| crystal | symmetry | case | theory | remark | result |
|---|---|---|---|---|---|
| AcSc7In8F48 | P-1 | - | r2SCAN0 | - | mass per unit volume 3.85 g/cm^3; ΔE vs. competing phases 25 meV/atom |
| CsTi2TaS6(11-22) slab | P-6c2 | - | r²SCAN | - | surface energy 0.4 J/m² |
| Mg11As4Se5 | I-4m2 | - | r²SCAN | - | mass per unit volume 3.19 g/cm^3; ΔE vs. competing phases 34 meV/atom; cohesive energy 3.25 eV per atom |
| Hf6SbN2 | C2221 | - | r²SCAN | - | average volume per atom 17 A^3/atom |
| WMoTe4 | Pmc21 | - | HSE | - | calculated E_g (direct) 1.26 eV; calculated band gap with SOC 0.98 eV |
| Zr7Se2S12 | P-3 | - | r2SCAN+rVV10 | - | magnetic moment 0.0 μ_B/atom |
| AgMg2InS4(001) slab | Cm | - | r²SCAN | - | surface energy 0.5 J/m² |
| Bi2Mg14Th2O21 | C2/m | - | r2SCAN+U | - | modulus of elasticity in shear 81 GPa; modulus of elasticity in tension 199 GPa |
| Ta3Co2Si(111) slab | Fd-3m | - | r²SCAN | - | surface energy 3.0 J/m² |
| PtSeO3 | C2/m | - | r2SCAN+rVV10 | - | modulus of elasticity in shear 32 GPa; modulus of elasticity in tension 79 GPa |
| LaReO4(CO3) | P21/c | - | r2SCAN+rVV10 | - | magnetic moment 0.0 μ_B/atom |
| Sr3Ga2O6(001) slab | I4/mmm | slab: large | the study of adsorption in HSE06+D4 (starting from r2SCAN's structures) | - | CO adsorption energy (HSE06+D4) -0.26 eV |
| K2Sr3O4 | R-3m | - | r2SCAN+rVV10 | - | heat of formation -2.4 eV per atom |
| Ti4PdZnGa10(101) slab | P4/mmm | - | RPBE | - | oxygen adsorption energy calculated with the RPBE functional -0.78 eV; ΔE_CO* (RPBE) -1.25 eV; O adsorption energy minus CO adsorption energy (RPBE) 0.47 eV |
| NdSb5O12(10-14) slab | R-3m | - | r²SCAN | with the H2O split | adsorption energy for H2O bound to a cationic metal or metalloid centre -2.64 eV |
| Ba4TiTe2O12 | R-3m | - | r²SCAN | - | heat of formation -2.5 eV per atom |
| PdSe | P42/mmc | (110) surface | r²SCAN | on (110), nearest to Pd | dissociative chemisorption energy of CH4 with fragments on neighbouring sites at the r²SCAN level 1.24 eV |
| Ca2ScAlO5 | Pnma | - | r²SCAN | - | bulk modulus B 127 GPa |
| SrMgSbI | P3m1 | - | HSE | - | calculated E_g (direct) 2.52 eV |
| NaMoO3(110) slab | Im-3 | - | r²SCAN | - | surface energy 1.2 J/m² |
| Zr2Co2Ga3Al7 | Pma2 | - | r²SCAN | - | modulus of elasticity in shear 82 GPa; modulus of elasticity in tension 202 GPa |
| caesium tetrafluoroaluminate | P4/mbm | - | r2SCAN+rVV10 | - | magnetic moment 0.0 μ_B/atom |
| Zr4RhIn | P4/mmm | - | r²SCAN | - | average volume per atom 21 A^3/atom |
| CsLi17Nb18O36 | P-3 | - | GGA-PBEsol | - | magnetic moment 0.0 μ_B/atom |
| Zr3GeN | Cmcm | - | r²SCAN | - | calculated band gap 0.0 eV |
| La2Y3TaWO12 | C2 | - | G0W0 with spin-orbit coupling | - | calculated band gap 3.0 eV |
| La2Th3Ge3C | P63/mcm | - | r²SCAN | - | heat of formation -0.8 eV per atom |
| Sr9Bi2Te6 | P-4m2 | - | r2SCAN+rVV10 | - | mass per unit volume 5.02 g/cm^3; ΔE vs. competing phases 48 meV/atom; cohesive energy 3.93 eV per atom |
| Er3Co2Ge3 | Cmcm | (010) surface | RPBE | - | adsorption energy of intact N2 (RPBE) -0.23 eV |
| MoGa32Sn7Sb16Te8 | P-42m | - | r2SCAN+rVV10 | - | heat of formation -0.1 eV per atom |
| TiTaS4 | Cc | - | rev-vdW-DF2 | - | average volume per atom 20 A^3/atom |
| TlFeO3 | Pnma | - | r2SCAN+U | - | heat of formation -1.3 eV per atom |